AlGa$_4$As$_2$P$_2$Sb (space group Cm, monoclinic) | PBEsol | average bond length from As to its 4 closest atoms 2.456 Å | average bond length from P to its 4 closest atoms 2.382 Å
ZnTlY$_3$As$_2$P$_2$ (space group Cmm2, orthorhombic) | PBE | average bond length from As to its 4 closest atoms 2.756 Å